Crystal  Symmetry  Method  Result
Al2 Ir2 Mn2 Ta1 V1  P$\bar{4}$m2, tetragonal  r2SCAN  calculated band gap 0.00 eV
Ag1 As1 Sr1  I4$_1$md, tetragonal  r²SCAN+rVV10  field gradient Vzz (As) -10.0 ×10²¹ V/m²; field gradient's asymmetry (As) 0.26; quadrupole coupling size (As) 75.4 MHz; highest NQR line (As) 38.2 MHz
Ga2 S3 Y6  C2/m, monoclinic  r2SCAN  resistivity times mean free path along worst axis 37.4 ×10⁻¹⁶ Ω m²
TiRhPd2  P4/mmm  r2SCAN  nearest neighbours (Pd–Pd) 2.71 Å; nearest neighbours (Ti–Rh) 2.71 Å
Mg1 Rh1 Sn2  Cmcm, orthorhombic  r2SCAN  nearest neighbours (Rh–Sn) 2.72 Å; nearest neighbours (Mg–Rh) 2.80 Å
Ca3 Co2 O7  Cc, monoclinic  r²SCAN+U  elastic constant (C44) 80.5 GPa; elastic constant (C55) 76.4 GPa; elastic constant (C66) 87.3 GPa; elastic constant (C15) -0.3 GPa; elastic constant (C25) -0.4 GPa; elastic constant (C35) 1.3 GPa
Ir1 Ta1  P2$_1$/m, monoclinic  r2SCAN  formation energy -0.65 eV/atom
monoclinic LaBO$_3$  -  r2SCAN  bulk over shear modulus 2.46; longitudinal sound speed 5.78 km/s; transverse sound speed 2.96 km/s; mean sound speed 3.32 km/s; Debye temperature 422 K; minimum lattice thermal conductivity 1.2 W/(m K)
Sc2Mn3Si  P63/mmc  r2SCAN  electrons per atom (filled shells, Sc 3d) 1.9; band centre from the Fermi level (filled shells, Sc 3d) -1.67 eV; electrons per atom (filled shells, Mn 3d) 5.7; band centre from the Fermi level (filled shells, Mn 3d) -2.75 eV; electrons per atom (filled shells, Si 3p) 3.5; band centre from the Fermi level (filled shells, Si 3p) -3.37 eV
Hf1 Ta4 W1  C2/m, monoclinic  r2SCAN  colour CIELAB (L*) 75; colour CIELAB (a*) 5; colour CIELAB (b*) 4; colour CIELAB (C*) 7
BaCuAlP2  Cmme  r2SCAN  quadrupole coupling size (Cu) 59.6 MHz; highest NQR line (Cu) 31.0 MHz; field gradient Vzz (Al) 0.99 ×10²¹ V/m²; field gradient's asymmetry (Al) 0.32; quadrupole coupling size (Al) 3.51 MHz; highest NQR line (Al) 1.03 MHz
Bi2 Br1 In1 O4  P4/mmm, tetragonal  r2SCAN  electrons per atom (filled shells, Bi 6s) 1.7; band centre from the valence band top (filled shells, Bi 6s) -8.51 eV; electrons per atom (filled shells, Bi 6p) 1.5; band centre from the valence band top (filled shells, Bi 6p) -3.54 eV; electrons per atom (filled shells, In 5s) 0.6; band centre from the valence band top (filled shells, In 5s) -5.16 eV